| crystal | space group | functional | density of states N(E) averaged over approximately E_F ± 0.2 eV [states/eV per atom] |
|---|---|---|---|
| RuPd4CoSi3 | Amm2 | optB86b-vdW | 0.708 |